ordered PbS$_{0.25}$Te$_{0.5}$Se$_{0.25}$ [I4/mmm] / r²SCANh (remark: doubtful: it includes the strain energy of another functional's geometry) / mixing enthalpy with respect to P4/mmm Pb$_{4}$STe$_{3}$ and P4/mmm Pb$_{4}$SSe$_{3}$ 8.171 meV atom⁻¹